Within PBEsol, a (101)-oriented film of Ti₅Sb₃ (roughly 7 Å in thickness, outermost Ti sites occupied by Zr) is found to have a mean distance to the nearest neighbour of 2.727 Å, a height between the outermost atoms of 6.020 Å and a distance from a replaced site to the nearest atom of the rest of the film of 2.849 Å.